SiOCH, modeled as methylated amorphous SiO2 with 2.8 Si-CH3 and 1.4 OH per nm², reaction BuNH2 → C4H10N* + H* (by N-H scission, opening one of the surface's Si-O bonds; BuNH2 = butylamine), supercell area of 1.45 nm² by ωB97M-V//r2SCAN+rVV10 (remark: not checked against measurements; one patch of a glass that a learned potential made; the slab may have a lower form) → energy of the adsorbed products relative to the separated reactants -0.51 eV
amorphous InGaZnO4 (cooled at 3 K/ps), H atom (neighbours Zn at 1.70 Å (which has 4 O), Zn at 1.83 Å (5 O); nearest O at 2.48 and 2.57 Å) at interstitial H (charge 0; as H on metal; nearest metals Zn at 1.7 Å, Zn at 1.8 Å, Ga at 2.9 Å, Zn at 3.4 Å and Zn at 3.5 Å) by r2SCAN (remark: a learned potential made the glass; this form is never the stable one in HSE06) → ¹H isotropic hyperfine coupling constant 674 MHz, principal ¹H hyperfine coupling constant of least magnitude 672 MHz, principal ¹H hyperfine coupling constant of intermediate magnitude 673 MHz, largest-magnitude eigenvalue of the ¹H hyperfine matrix 676 MHz